Computed values

Compound & Symmetry & System & Method & Remark & Formation energy [eV] \\
\hline
AlVZnO₄ & Imma & neutral vanadium-on-Zn antisite, 28-atom supercell, elemental reference states & PBEsol & - & 0.12 \\
Sn₄InPd₃Sr₂ & P-4m2 & neutral Inᵢ, 30-atom supercell, elemental reference states & HSE06 & doubtful: it includes the strain energy of another functional's geometry & 0.67 \\
Pd₅RuNb₂ & Pbam & neutral Oᵢ, 32-atom supercell, elemental reference states & r2SCAN & - & -0.85 \\
Y2Ni4AuAs3 & P-4m2 & neutral Ni vacancy (site 2 of 3), 30-atom cell, from the pure elements & HSE06 & doubtful: it includes the strain energy of another functional's geometry & 0.85 \\
IrV₂Ti & F-43m & neutral Ti_V (next to 4 Ir and 4 V), 32-atom supercell, elemental reference states & r2SCAN+D3(BJ) & - & -0.15 \\
TaTi₃C & C2/m & neutral Vac_Ti (13-fold site), 30-atom supercell, elemental reference states & PBEsol & - & 3.15 \\
Pb₃Sr₅F & Fmmm & neutral Vac_Sr (4-fold site), 36-atom supercell, elemental reference states & r2SCAN+SOC & doubtful: it includes the strain energy of another functional's geometry & 2.25 \\
Hf2ZrTaS8 & P2/m & neutral S vacancy (site 4 of 4), 24-atom cell, from the pure elements & rev-vdW-DF2 & doubtful: it includes the strain energy of another functional's geometry & 3.66 \\
Al₃GaAs₄ & P3m1 & neutral Ga_As (site 4 of 4), 32-atom supercell, elemental reference states & LDA & doubtful: it includes the strain energy of another functional's geometry & 2.62 \\
Nb₅TaAs₃P₃ & Imm2 & neutral P_As (site 3 of 3), 48-atom supercell, elemental reference states & r2SCAN & - & -0.60 \\
Ca3AsP2 & P-62m & neutral Ca-on-As antisite, 36-atom cell, from the pure elements & PBEsol & doubtful: the cell isn't fully relaxed & 3.73 \\
MoW₃Ge₂Si₆ & Pm & neutral Vac_Si (next to 4 Ge, 1 Mo, 1 Si and 4 W), 24-atom supercell, elemental reference states & rev-vdW-DF2 & doubtful: it includes the strain energy of another functional's geometry & 1.95 \\
In5As2Sb3 & Cm & neutral In-on-Sb antisite (site 1 of 2), 30-atom cell, from the pure elements & r2SCAN & - & 1.64 \\
InZnY₂ & Fm-3m & neutral Hᵢ, 32-atom supercell, elemental reference states & r2SCAN+D3(BJ)-ATM+SOC & - & -0.10 \\
Mn & P63/mmc & neutral Mn interstitial, 36-atom cell, from the pure elements & PBEsol & doubtful: the cell, or its vacuum, may be too small for this result & 4.21 \\
ZnYPS & - & neutral P_S in a sheet, 32-atom supercell, elemental reference states & HSE06 & doubtful: it includes the strain energy of another functional's geometry & 3.37 \\